First-principles data

optB88-vdW on rev-vdW-DF2 geometries run on bare Al(111), ordered monolayer of the carboxylic acid C8H8O2 (R-COOH → RCOO* + ½ H2, R = benzyl), 3.63 molecules per nm², 1 per cell (remark: not checked against measurements; noisy by about 0.05 eV) finished: work function of the bare surface = 4.23 eV
r2SCAN+rVV10 on rev-vdW-DF2 geometries run on bare (111)-oriented iridium surface, ordered monolayer of the phosphonic acid C18H39O3P (R-PO(OH)2 → RPO3* + H2, R = octadecyl), 3.93 × 10¹⁴ molecules/cm², 1 per cell (remark: not checked against measurements) finished: work function of the bare surface = 5.64 eV